Simulation summary

Al5B2P7 (#8), neutral P vacancy defect (VP) (next to 2 B), 28-atom supercell, referenced to the pure elements; PET-OMat-S (machine-learned potential); ΔE_f 3.76 eV